With DFT-PBEsol, we obtain for a neutral Ag-on-Ge antisite in Ag2SnGeTe4 (space group Fmm2) (32-atom cell) a density of states within about 0.4 eV of the Fermi level of 0.373 states/eV per atom.
Calculations on a V_N^0 center (next to 4 Ga) in Ga4AlN2As3 (space group R3m) (30 atoms/cell) with DFT-r2SCAN yield a density of states within about 0.4 eV of the Fermi level of 0.180 states/eV per atom.
With DFT-HSE06, we obtain for a neutral Mg vacancy in MgLa2YO (space group P4/mmm) (40-atom cell) a density of states within about 0.4 eV of the Fermi level of 0.714 states/eV per atom.
With DFT-r2SCAN, we obtain for a Sc_Fe center (site 1 of 4) in iron germanide (Fe13Ge3) (space group Pm-3m) (1 in every 26 substituted) a density of states within about 0.4 eV of the Fermi level of 0.622 states/eV per atom, a spin polarisation near the Fermi level of -39.92 %, a net spin moment of the cell of 63.17 μB and a largest spin moment on one atom of 2.811 μB.
With DFT-PBEsol, we obtain for a Si_C center (next to 3 Ta and 3 Ti) in titanium tantalum aluminum carbide (TiTa5Al2C4) (space group P-3m1) (with 25% silicon) a density of states within about 0.4 eV of the Fermi level of 0.381 states/eV per atom.
With DFT-PBEsol, we obtain for In substituting for Au in La2AuGe (space group P4/mmm) (1 in 8) a density of states within about 0.4 eV of the Fermi level of 0.882 states/eV per atom.
With HSE12s, we obtain for a Zr_Hf center in Hf-Ni-Au-Al compound HfNiAuAl (space group P-3m1) (1 in every 8 substituted) a density of states within about 0.4 eV of the Fermi level of 0.350 states/eV per atom.
With HSE12s, we obtain for a Hf_Zr center in Zr6C2N (space group P-31m) (1 in every 18 substituted) (remark: doubtful: the cells may differ in a second way, such as a distortion that only some of them made, so their differences needn't come from the stated change) a density of states within about 0.4 eV of the Fermi level of 0.578 states/eV per atom.